| formula | case | method | remark | quadrupole coupling C_Q of ⁶⁷Zn [MHz] |
|---|---|---|---|---|
| amorphous InGaZnO4 | Zn atom (bonded to 5 O; to 6 O without the defect; 3.79 Å from the defect) at an O vacancy (charge +2; the missing O was bonded to 2 Ga and 1 Zn; nearest metals Zn at 1.6 Å, Ga at 2.3 Å, Ga at 2.3 Å, Ga at 2.6 Å and Ga at 3.2 Å) | HSE06 on r2SCAN geometries | such values missed their lab check; a learned potential made the glass; the sign means little, as η is near 1 | -18.0 |